At the r2SCAN+rVV10 level, C15H13FN2O (P2_1) shows a nearest neighbours (H–N) of 1.02 Å, a nearest neighbours (C–H) of 1.08 Å, a nearest neighbours (C–O) of 1.24 Å, a nearest neighbours (C–N) of 1.28 Å, a nearest neighbours (C–F) of 1.35 Å and a nearest neighbours (C–C) of 1.38 Å. According to DFT-r2SCAN, Y6NiGe2 (P-62m) has a nearest neighbours (Y–Ni) of 2.88 Å and a nearest neighbours (Y–Ge) of 3.04 Å. According to DFT-r2SCAN, Ru3Rh (P6_3/mmc) has a colour CIELAB (L*) of 88, a colour CIELAB (a*) of -2, a colour CIELAB (b*) of -1 and a colour CIELAB (C*) of 2. At the DFT-r2SCAN level, VRh6Pd (P4/mmm) shows a permittivity at 633 nm (ε1) of -29 and a permittivity at 633 nm (ε2) of 40. At the r2SCAN+U level, HfVF6 (C2/m) shows a mean spins with what they induce (V) of 3 μB. At the DFT-r2SCAN level, Cu2TiS3 (Cmc2_1) shows an electrons per atom (filled shells, Cu 3d) of 9.7, a band centre from the valence band top (filled shells, Cu 3d) of -2.16 eV, an electrons per atom (filled shells, Ti 3d) of 2.7, a band centre from the valence band top (filled shells, Ti 3d) of -2.96 eV, an electrons per atom (filled shells, S 3p) of 4.8 and a band centre from the valence band top (filled shells, S 3p) of -4.04 eV. According to r2SCAN+rVV10, NpIBrF (R3m) has a formation energy of -2.56 eV/atom. At the r2SCAN+U level, Rb2ZnNiF6 (Fm-3m) shows an electron density of states mass of 4.3 m_e, an effective density of conduction states at 300 K of 2.2e+20 per cm³, a distance to the next conduction band of its spin of 0.21 eV, a hole mass of 1.2 m_e, a hole density of states mass of 2.6 m_e and an effective density of valence states at 300 K of 1.1e+20 per cm³. At the DFT-r2SCAN level, Sc8AsP3Te4 (R-3m) shows a mean Bader basin volume (Sc) of 11.5 Å³, a mean Bader basin volume (As) of 30.5 Å³, a mean Bader basin volume (P) of 29.1 Å³ and a mean Bader basin volume (Te) of 36.2 Å³. At the r2SCAN+rVV10 shifted to the HSE06 gap level, C12H33F12N6NaO12Si2 (P-1) shows a refractive index at long wavelengths of 1.52, an electronic permittivity of 2.31, a refractive index at 589 nm of 1.53, a birefringence at long wavelengths of 0.068, a birefringence at 589 nm of 0.071 and a Abbe number of 76. According to DFT-r2SCAN, Sr5Al2Bi (I4/mcm) has a magnetisation of 0.089 T and a spin polarisation at Fermi level of 44 %. At the r2SCAN+rVV10 level, Ta2VS6 (C2/m) shows a formation energy of -1.19 eV/atom. According to DFT-r2SCAN, Ag5InGa2 (Immm) has a resistivity times mean free path along worst axis of 12.3 ×10⁻¹⁶ Ω m². At the DFT-r2SCAN level, NpZr3N6 (R-3) shows a mean Bader basin volume (Np) of 14.3 Å³, a mean Bader basin volume (Zr) of 11.4 Å³ and a mean Bader basin volume (N) of 14.3 Å³. At the DFT-r2SCAN level, Mg3PdPt2In3 (P-62m) shows a mean Bader charge (Mg) of 1.60 e, a mean Bader charge (Pd) of -1.29 e, a mean Bader charge (Pt) of -1.93 e and a mean Bader charge (In) of 0.11 e. At the DFT-r2SCAN level, CaPtGeO6 (P-31c) shows an electron mass (in the ab plane) of 5.4 m_e. At the DFT-r2SCAN level, HoWO4Cl (C2/m) shows a distance to the next valence band of 0.24 eV. According to DFT-r2SCAN, Zr6MnGa2 (P-62m) has an electrons per atom (filled shells, Ga 4p) of 2.5 and a band centre from the Fermi level (filled shells, Ga 4p) of -1.93 eV. According to r2SCAN+rVV10, K2CoSe2 (Ibam) has an elastic constant (C44) of 5.4 GPa, an elastic constant (C55) of 13.4 GPa and an elastic constant (C66) of 8.9 GPa. According to DFT-r2SCAN, ScCo4Zn (F-43m) has a permittivity at 633 nm (ε1) of -12 and a permittivity at 633 nm (ε2) of 21. According to DFT-r2SCAN, NbMnGa (Imma) has a nearest neighbours (Mn–Mn) of 2.47 Å, a nearest neighbours (Mn–Ga) of 2.52 Å and a nearest neighbours (Nb–Ga) of 2.93 Å. According to r2SCAN+rVV10, BaGa4Te7 (Pmn2_1) has a shear modulus of 12.2 GPa, a Young's modulus of 31.3 GPa, a Poisson ratio of 0.28, a density of 5.53 g/cm³, a hydrostatic bulk modulus of 23.8 GPa and a universal anisotropy index of 0.92. At the DFT-r2SCAN level, GeO2 (C2/c) shows a mean electron effective mass of 0.50 m_e. At the DFT-r2SCAN level, TiNbB4 (Immm) shows a resistivity times mean free path along worst axis of 9.54 ×10⁻¹⁶ Ω m².